crystal & symmetry & system & theory & shortest bond length of Pt at the dislocation core [Å] & Löwdin Q(Pt), core site [e] & distance r from the core center, most stable site [Å] & ΔV/V (Voronoi) of its most favorable site in the clean core [%] \\
\hline
gold & Fm$\bar{3}$m, no. 225 & platinum replacing gold at the 60-degree (1/2)⟨110⟩ dislocation, slip vector 1/2⟨110⟩ on (111), line sense along ⟨110⟩, one defect per 8.7 Å of dislocation length & DFT (PBEsol) & 2.74 & -0.12 & 5.8 & -1.2 \\